First-principles data

* aqueous cleavage of the Si-N bond of Si(SiH3)(NH2)2-NHSiH3 (a cluster model of silicon-rich nitride) by acid hydrolysis with H3O⁺, with 3 extra explicit water molecules and 1 M etchant, via an associative route: LC-ωPBE-D3(BJ)/SMD//B3LYP-D4 (remark: this method missed its lab check; the change with temperature is unreliable; probably overstates the barrier, as another protonated group would leave first; ωB97M-V's Si-N barriers are far below those from measured etch rates) common logarithm of the transition-state theory (TST) rate per bond per second in 1 molar etchant at 80 °C 3.3, common logarithm of the transition-state theory (TST) rate per bond per second in 1 molar etchant at 160 °C 4.8
* aqueous cleavage of the Si-O bond of Si(OH)2-O in the ring Si(OH)2O(SiH2O)2 (a cluster model of strained SiO2) by HF with H3O⁺, 3 additional explicit water molecules, 1 M preassociated etchant, associative pathway: ωB97M-V/C-PCM//B3LYP-D4 (remark: this method missed its lab check; the change with temperature is unreliable) per-bond log10 TST rate (rate in s⁻¹) for 1 M preassociated etchant at T = 80 °C 0.0